PET-OMat-S (machine-learned potential) predicts that Al4AsSb3 in I-42m has a lowest ω_opt(Γ) (< 0 if imaginary) of 69.79 1/cm.